Calculated properties

bare m-HfO2(-111) surface, C atom (bonded to N and 3 C; one of 2 alike) of intact adsorbed SiH2(NHtBu)2, coverage 0.76 per nm² by r2SCAN+rVV10 (remark: at best metastable, as a reacted form is lower) => bond length d(C-N) 1.50 angstrom, smallest bond length d(C–C) 1.52 angstrom, largest bonded C–C distance 1.53 angstrom, Δz above the uppermost heavy atom of the adsorbate-free surface 2.4 angstrom